Calculated properties

- Fe9C (P63mc, #186): PBEsol with spin-orbit coupling in second variation anisotropy constant K in PBEsol 3.12 MJ/m³, anisotropy energy per magnetic atom in PBEsol 0.246 meV, orbital moment of the most magnetic atom in PBEsol 0.091 μB